DFT results

Q: What does an optimally tuned hybrid (PBE-based) give for Zn5S3F4 (space group #20)?
A: The tuned amount of Fock exchange in the short range is 37.6 % and the second central moment of the Wannier function used in the tuning procedure is 1.94 Å².

Q: What does an optimally tuned hybrid (PBE-based) give for Cd11Si4O18F2 (space group #99)?
A: The tuned amount of Fock exchange in the short range is 31.3 % and the second central moment of the Wannier function used in the tuning procedure is 0.83 Å².

Task: estimate the an optimally tuned hybrid (PBE-based) result for Mg13TeS12 (space group C2/m).
Answer: tuned amount of Fock exchange in the short range 38.2 % and second central moment of the Wannier function used in the tuning procedure 2.89 Å²

Q: What does an optimally tuned hybrid (PBE-based) give for Cu2LaKSb2S6 (space group #31)?
A: The tuned amount of Fock exchange in the short range is 21.4 % and the second central moment of the Wannier function used in the tuning procedure is 2.52 Å².

Task: estimate the an optimally tuned hybrid (PBE-based) result for OsSi2P4 (space group #1).
Answer: tuned amount of Fock exchange in the short range 9.6 % and second central moment of the Wannier function used in the tuning procedure 2.48 Å²

Q: What does an optimally tuned hybrid (PBE-based) give for CuSr4SbTe3 (space group #194)?
A: The tuned amount of Fock exchange in the short range is 32.3 % and the second central moment of the Wannier function used in the tuning procedure is 4.24 Å².

Q: What does an optimally tuned hybrid (PBE-based) give for ordered Mg0.25Cd0.75S (space group #31)?
A: The tuned amount of Fock exchange in the short range is 31.7 % and the second central moment of the Wannier function used in the tuning procedure is 2.61 Å².

Q: What does an optimally tuned hybrid (PBE-based) give for ordered Mg0.25Zn0.75O (space group #31)?
A: The tuned amount of Fock exchange in the short range is 28.8 % and the second central moment of the Wannier function used in the tuning procedure is 0.94 Å².